{"compound": "Pd5Pt", "space_group": "P4/mmm", "method": "PET-OMAD-S (machine-learned potential)", "average volume per atom [Å³/atom]": 14.6}
{"compound": "BeZn₂CdTe₄", "space_group": "P4̄2m, #111", "method": "PET-OMAD-S+D3(BJ) (machine-learned potential)", "lowest q = 0 optical phonon frequency ν_opt (minus sign if imaginary) [cm^-1]": 46.95}
{"compound": "Sr2Ni2Ru2Si3Ge", "space_group": "C2", "system": "+1.5% biaxial strain in the (001) plane", "method": "GGA-PBEsol", "lowest q = 0 optical phonon frequency ν_opt (minus sign if imaginary) [cm^-1]": 107.3}
{"compound": "Cu₂InAlO₄", "space_group": "P2/m, #10", "method": "r²SCAN", "unit-cell parameter a [angstrom]": 5.400, "unit cell dimension b [angstrom]": 3.060, "lattice constant c [angstrom]": 5.976, "theoretical density [g/cc]": 5.888, "mean nearest-neighbour distance [angstrom]": 1.886, "lattice angle β of the conventional cell [°]": 108.0}